DFT results

Within HSE06 hybrid DFT, F on O's site next to Y on Hf's site in monoclinic HfO2 (P21/c) (charge +1, spin 1/2, on the O site with 3 Hf at a mean 2.08 Å, about C1 symmetry, nucleus: O with 3 Hf at 2.06 to 2.17 Å, 2.51 Å from the atom with the most spin) is found to have an a_iso(¹⁷O) of -29.4 MHz, an electron–nuclear dipolar coupling constant T for ¹⁷O (A∥ = A_iso + 2T) of -29.2 MHz, a C_Q(¹⁷O) of -2.83 MHz, an asymmetry parameter η of 0.38, an integrated spin magnetization in the atom's Voronoi volume of 0.176 electrons and a s-projected spin magnetization within the atom's PAW sphere of 0.005 electrons.
A N–vacancy defect pair (N(O)–Vac(Al)) in theta-Al2O3 (C2/m) (charge 0, spin 1, on the Al site with 4 O at a mean 1.77 Å and the O site with 3 Al at a mean 1.83 Å, about Cs symmetry, nucleus: O with 3 Al at 1.76 to 1.89 Å, 2.35 Å from the atom with the most spin, mean of 2 alike) was studied in r2SCAN on HSE06 geometries (remark: in a test radical the isotropic part was over 25% off the all-electron value), where its a_iso(¹⁷O) equals -13.7 MHz and its electron–nuclear dipolar coupling constant T for ¹⁷O (A∥ = A_iso + 2T) equals -5.13 MHz.